Computed values

low-density amorphous InGaZnO₄ (5.53 g/cm³), In atom (bonded to 6 O; to 5 O without the defect; 2.79 Å from the defect) at interstitial H (charge -1; as a hydroxyl; nearest metals Zn at 2.4 Å, Ga at 2.5 Å, In at 2.5 Å, In at 2.8 Å and Ga at 3.2 Å) by r2SCAN (remark: such values missed their lab check, which had only other elements; a learned potential made the glass; metals trap two of the electrons, and in HSE06 such forms are almost never as stable as charge +1; includes a lasting rearrangement of the glass) → ¹¹⁵In NMR quadrupolar coupling parameter C_Q -279 MHz, η (EFG) 0.48